When BaSrSnTiO6 (Pmmm) is calculated with GGA-PBEsol, the compression modulus is 167 GPa.
When tetragonal InGaAl2N4(100) surface (I-4) (4.6 Å thick film) is calculated with GGA-PBE, the surface formation energy is 2.17 J m-2.
We ran GGA-PBE on orthorhombic Al2PAs (Pmn21) and found that its ΔHf is -0.56 eV per atom.
When orthorhombic YAlSi(100) surface (Cmcm) (8.0 Å thick film) is calculated with r²SCAN, the E_vac − EF is 3.54 eV.
We ran GGA-PBE on a (010)-oriented film of tin(IV) oxide (SnO2) (approx. thickness 12 Å, S instead of the outermost O) and found that its E_vac − EF is 5.62 eV.
When orthorhombic SiGe(100) surface (Pnma) (H-terminated 16.3 Å slab) is calculated with HSE, the E_vac − E_VBM is 4.70 eV.
When rhombohedral Al5PAs4(11-20) surface (R3m) (8.0 Å thick film) is calculated with PET-OMat-S (machine-learned potential), the surface formation energy is 0.72 J m-2.
We ran GGA-PBEsol on Ba4Si5Ge3 (C2) and found that its calculated Eg is 0.00 eV.